Calculated properties

| formula | symmetry | case | theory | result |
|---|---|---|---|---|
| CuPbH₆ | R-3m | - | PET-OMat-S (machine-learned potential) | V/N 9 Å3/atom |
| Ti₂HfMoC₄ | C2/m | - | DFT (PBEsol) | DOS within ~0.2 eV of EF 0.327 states/eV per atom; Voigt–Reuss–Hill shear modulus 202.1 GPa; Young's modulus (Voigt–Reuss–Hill average) 490.0 GPa; Poisson's ratio (Voigt–Reuss–Hill average) 0.212; polycrystalline longitudinal elastic wave velocity vl 8.173 km s⁻¹; polycrystalline transverse sound velocity 4.938 km s⁻¹ |
| C₃₀H₁₀F₆N₂O₄S₂ | P2₁/c | - | HSE06+D3(BJ) | calculated E_gap 1.6 eV |
| CuAs₂O₆ | P-1 | -2.4% uniaxial strain along [010] | HSE06+D3 | maximum first-shell bond length around copper 2.003 Å; mean ε_trans 0.638 % |